Simulation summary

Formula; Symmetry; System; Functional; Remark; Surface formation energy [J/m^2]; expt.
Au; Fm-3m; (111) surface, 16.5 Å film; WC; -; 0.98; Au (fcc, Fm-3m): mean surface energy = 1.4 J/m²
zincblende ZnO(110) surface; -; thickness t = 9.7 Å; GGA-PBEsol; -; 1.04; -
Cd2SeTe(11-20) surface; P3m1; thickness t = 8.9 Å; r²SCAN; -; 0.24; -
TaNbCN(010) surface; Cm; thickness t = 6.0 Å; LDA; doubtful: it includes the strain energy of another functional's geometry; 3.28; -
Cs2PtI6; Fm-3m; (111) surface, 6.5 Å film; CHGNet 0.3.0 (machine-learned potential); -; 0.02; -
cubic Na3Bi(110) surface; -; thickness t = 8.1 Å; SevenNet-l3i5+D3(BJ) (machine-learned potential); -; 0.47; -
IrPt4(001) surface; I4/m; thickness t = 3.9 Å; GGA-PBEsol; doubtful: it includes the strain energy of another functional's geometry; 2.41; -
Zr4CN; Cmmm; (010) surface, 7.7 Å film; GGA-PBEsol; -; 2.10; -
Ge; P63/mmc; (10-10) surface, 10.3 Å film; SCAN; doubtful: it includes the strain energy of another functional's geometry; 0.26; Ge (Fd-3m): surface energy = 1.06 J/m² ({111} implied)
CoNi2Al3(10-10) surface; P-3m1; thickness t = 10.5 Å; EAM (force field); -; 2.57; -
AuAg3(0001) surface; P6_3/mmc; thickness t = 7.1 Å; LDA; doubtful: it includes the strain energy of another functional's geometry; 1.17; -
B1 MgTe(110) surface; -; thickness t = 16.7 Å; r²SCAN; -; 0.54; -
SrGe2(11-20) surface; P-3m1; thickness t = 8.2 Å; RPBE+D3; doubtful: it includes the strain energy of another functional's geometry; 0.70; -
CsYHgSe3; Cmcm; (110) surface, 12.2 Å film; GGA-PBEsol; -; 0.35; -
D022 TaAl3(100) surface; I4/mmm; thickness t = 11.5 Å; EAM (force field); -; 1.05; -
bct In(001) surface; -; thickness t = 9.1 Å; PW91; doubtful: it includes the strain energy of another functional's geometry; 0.37; In (I4/mmm): mean surface energy = 0.674 J/m² (high temperature, near melting point)